Simulation summary

When gaseous SnCl(OEt) (name: chloro(ethoxo)tin) is calculated with B2GP-PLYP-D3(BJ)//ωB97X-D3(BJ) (remark: not checked against measurements), the adiabatic IP is 9.30 eV, the EA_vert is 0.76 eV, the EA_ad is 1.01 eV and the anion vertical electron detachment energy (VEDE) is 1.18 eV.
We ran RPBE ΔSCF on r²SCAN+rVV10 geometries on a Ni atom (bonded to 4 C) of gaseous tetracarbonylnickel (Ni(CO)4) (in the isolated-molecule limit) (remark: its lab check passed, but lacked some of these elements; its calibration, in a metal, may not carry over; less sure for a transition metal in a compound) and found that its nickel 2p3/2 ionisation energy referred to the vacuum level and calibrated against one measured line is 861.64 eV.
We ran LAK on r²SCAN geometries on an O atom (bonded to 1 In and 3 Zn at 1.95 to 2.12 Å) in amorphous In-Ga-Zn-O (In:Ga:Zn = 1:1:2) (pristine structure from quench run 3) (remark: such values missed their lab check; a learned potential made the glass) and found that its NQCC C_Q for ¹⁷O is 1.10 MHz.
We ran RPBE//r²SCAN+rVV10 on the reaction H(g) → H(surface) on bare W(110) following hydrogen adsorption, 1.2 × 10¹⁴ cm⁻² H added (in-plane supercell area: 0.85 nm2) (remark: r2SCAN+rVV10 missed its lab check) and found that its average ΔE of reaction over the coverage range from zero to the present coverage is -2.89 eV.
We ran HSE06 on r²SCAN geometries on an O atom (bonded to 1 In, 1 Ga and 2 Zn at 1.85 to 2.22 Å) in a-InGaZnO4 (pristine structure from quench run 5) (remark: such values missed their lab check; a learned potential made the glass) and found that its NQCC C_Q for ¹⁷O is 2.88 MHz.
We ran PBEsol on Hf-substituted rutile TiO2 (1 Hf_Ti per 8-f.u. cell) (pseudomorphic (101) film on RuO2, P-1 phase, ideal rutile frame) (remark: the same calculation in r2SCAN+rVV10 missed its lab check; for one orientation of the dopants; r2SCAN+rVV10 missed a lab check of how strain shifts anatase's soft mode; undoped rutile TiO2 comes out much too soft) and found that its polar soft-mode frequency ω_SM along a is 41 cm⁻¹, its soft phonon frequency for polarization along b is 41 cm⁻¹, its soft-mode frequency ω_s in the c direction is 41 cm⁻¹, its a-axis soft-mode contribution normalized to the a-axis ionic dielectric constant is 0.55, its soft-mode fraction of the ionic dielectric constant along b is 0.39 and its ratio of the soft-mode dielectric strength to the ionic permittivity along c is 0.45.
When the recoil ejection of Si(OH) from the surface of Si(100)-(2×1), with one OH and one H on each dimer, and every OH on the same side of the row (1.18 nm² cell, 0 K, one simulation of a 8.674 eV kick along the outward normal to the whole Si(OH) unit, which is anchored by 3 Si-Si bonds and whose Si sits 2.04 Å below the top atom) is calculated with r²SCAN molecular dynamics, the Δz(Si(OH), t = 101.46 fs) is 3.52 Å and the Δz(Si(OH), t = 127.64 fs) is 4.01 Å.
We ran RPBE//r²SCAN+rVV10 on the reaction O-H* + Sn(tBu)(NMe2)3 → O-Sn(tBu)(NMe2)2* + HNMe2 (first ligand exchange) on hydroxylated β-Ga2O3(010) with 5.8 terminal and 5.8 bridging OH/nm² (1.37 nm² simulation cell) (remark: not checked against measurements; other bonds change too) and found that its E_rxn (separated products vs. separated reactants) is -0.08 eV and its energy of reaction from isolated reactants to adsorbed products, before any product desorbs is 0.90 eV.
We ran r²SCAN+rVV10 on a freestanding AlN thin film with (10-10) orientation and 6 cation layers derived from the wurtzite structure (P63mc) (-2% equibiaxial strain, adsorbate-free) (remark: the same calculation in HSE06 missed its lab check; the k-mesh can miss a band edge) and found that its depth of the bulk valence band maximum below the average of the two surface vacuum levels is 6.17 eV.
We ran ωB97M-V/SMD//B3LYP-D4 on the intermediate in the aqueous cleavage of the Si-Si bond of SiH2(SiH3)-SiH3 (a cluster model of silicon) by H2F3⁻ (3 further explicit waters, etchant at 1 mol/L, associative path; at this point: adduct) and found that its Si–Si(leaving group) Wiberg bond index is 0.97, its IAO atomic charge at the Si centre is 0.48 e, its charge of the departing Si atom in the intrinsic atomic orbital basis is 0.33 e and its Si-F Wiberg bond order (new bond) is 0.25.
We ran transition-state theory on ωB97M-V//r²SCAN+rVV10 on the reaction C3H8Cl2NSi* + H* → C3H9Cl2NSi at a full inhibitor layer of trichloro(propyl)silane (bound by Si(nPr)Cl3 + H* → SiC3H7Cl2* + HCl; 2.6 per nm²) on non-crystalline Si3N4 with 4.3 surface NH2 and 4.3 surface NH per square nanometer (1.16 nm² periodic slab model) (remark: r2SCAN+rVV10 missed its lab check on layers' densities and losses; its edge-sharing tetrahedra may be unusually reactive; one patch of a glass that a learned potential made; other bonds change too; the loss may only thin the layer; the slab has a lower form) and found that its log10(r_net / s⁻¹) per site at 150 °C, competing reactions neglected is -20.8, its log10(r_net / s⁻¹) per site at 250 °C, competing reactions neglected is -14.1, its log10(r_net / s⁻¹) per site at 350 °C, competing reactions neglected is -9.6 and its log10(r_net / s⁻¹) per site at 450 °C, competing reactions neglected is -6.4.
We ran PW6B95-D3(BJ)//ωB97X-D3(BJ) on the gas-phase reaction TiCl4 + cyclo[CH2SiH2CH2SiH2] → Ti(CH2SiH2CH2SiH2Cl)Cl3 (second reactant: a molecular model of a carbosilane ring of two Si; surface modeled: a low-k organosilicate) (remark: not checked against measurements) and found that its ΔH_r(T = 298 K) is -42.5 kJ mol⁻¹.
We ran r²SCAN+rVV10 on wurtzite GaN doped with 16.7% Lu on the cation sites (zero stress, one Ga40Lu8N48 special quasirandom structure (SQS)) (remark: not checked against measurements) and found that its a-axis length is 3.265 Å and its c lattice parameter is 5.229 Å.
We ran r²SCAN ΔSCF on r²SCAN+rVV10 geometries on a C atom (in C3H6O; bonded to 3 H and C; C-C 1.52 Å) of reacted acetone (inserted into a surface Si-O bond) on amorphous SiO2 with 4.1 OH per nm² (coverage 0.69 per nm²) (remark: its lab check passed, but had no case like this; one small patch, and a learned potential made the glass; the surface is metastable, as it has a lower form; other products may be lower) and found that its C 1s binding energy (referenced to the vacuum level of the adsorbate-free surface, calibrated to one measured line) is 290.78 eV.
We ran TASK on r²SCAN geometries on Si-substituted InP (F-43m, 1.56% Si occupancy on the In site, 3.1×10²⁰ cm⁻³) (periodic dopant array, charge state q = 0, cell fixed to the undoped r2SCAN+rVV10 lattice, no SOC) (remark: not checked against measurements) and found that its penetration of the Fermi level into the rigid conduction band of the undoped host filled with as many electrons is 0.641 eV and its Fermi-level density of states N(E_F) for the same number of electrons in rigid host bands is 2.7e+21 per eV per cm³.
When a C atom (bonded to 3 C, and to Mo of the surface) of intact adsorbed benzaldehyde on bare Mo(110) (coverage 0.89 per nm²) is calculated with RPBE ΔSCF on r²SCAN+rVV10 geometries (remark: not checked against measurements), the core-level C 1s binding-energy shift (relative to C bonded to 3 C in gaseous benzaldehyde, after adding the adsorbate-free surface's work function) is -1.66 eV.
We ran r²SCAN+rVV10 on pyridine adsorbed on bare platinum(111) (1.07 nm² periodic slab model) (remark: its electronic state is in doubt) and found that its shift in the slab cell's dipole moment caused by adsorption (positive end towards vacuum counted as positive) is 0.66 e Å, its adsorption-induced change in work function, ΔW is -1.12 eV, its zero-point energy (ZPE) contribution to the adsorption energy is 0.00 eV and its adsorption entropy ΔS_ads at 250 °C and 1 bar, harmonic approximation is -209 J/(mol K).
When the gas-phase reaction CdI2 → CdI + I is calculated with PBE0-D3(BJ), the DH_298 (bond dissociation enthalpy) is 275.7 kJ mol⁻¹ and the reaction entropy at 298 K and 1 bar is 138 J/(mol K).
When the gas-phase dissociative ionization e⁻ + BMe(NEt2) → B(NEt2) + CH3⁺ + 2 e⁻ is calculated with r²SCAN-D4//ωB97X-D3(BJ) (remark: not checked against measurements), the thermodynamic threshold energy at 0 K is 13.23 eV.
When CHC adsorbed on the Ru(10-11) surface is calculated with rev-vdW-DF2 (remark: this method missed its lab check), the formation energy referenced to gas-phase CH4 and H2 is 1.50 eV.
When a F_i center in β-silicon carbide (q = -1) is calculated with HSE06, the separation between the fluorine atom and each of its 4 nearest silicon atoms is 1.89 Å, the F–Si bond-stretching force constant (4 nearest Si neighbours) is 0.9 eV/Å², the separation between the fluorine atom and each of its 6 nearest carbon atoms is 2.27 Å and the F–C bond-stretching force constant (6 nearest C neighbours) is 8.2 eV/Å².
When the gas-phase reaction Te(SiMe3)2 + NH3 → Te(SiMe3)(NH2) + SiHMe3 is calculated with PBE0-D3(BJ) (remark: not checked against measurements; the barrier from the reactants' complex may be much higher), the enthalpy of activation at 298 K (one step, relative to separated reactants) is 295.1 kJ mol⁻¹ and the activation entropy at 298 K and 1 bar for a single step, relative to separated reactants is -126 J/(mol K).
We ran LDA on r²SCAN+rVV10 geometries on a freestanding (101)-oriented rutile TiO2 (P42/mnm) film 6 cation layers thick (2 adsorbed HF per face in a 2×1 cell (50 Å²)) (remark: not checked against measurements; these methods wrongly put other TiO2 phases below rutile) and found that its formation energy from bulk rutile (P42/mnm) and free HF molecules at 0 K is -4.0 meV per cation.
We ran r²SCAN with a full core hole on an O atom (of a hydroxyl; neighbours In at 2.20 Å (which has 5 O), In at 2.21 Å (5 O), In at 2.62 Å (6 O); H at 0.995 Å; 1.0 Å from the defect) at interstitial H (charge +1; as a hydroxyl; nearest metals In at 2.6 Å, In at 2.7 Å, In at 2.8 Å, In at 2.9 Å and In at 3.1 Å) in a-In2O3 (broadening of 1 eV, energy axis shifted so the ZnO peak matches experiment) (remark: such values missed their lab check; a learned potential made the glass) and found that its oxygen K-edge XAS onset (0.25 Mb cross-section threshold) is 532.75 eV, its centre of gravity of the oxygen K-edge X-ray absorption spectrum over 528–548 eV is 539.24 eV, its energy position of peak 1 of 3 in the O K-edge X-ray absorption near-edge structure is 534.7 eV, its energy of the 2nd of 3 maxima in the oxygen K-edge X-ray absorption spectrum is 539.1 eV and its E_peak (O K-edge absorption, peak 3 of 3) is 547.1 eV.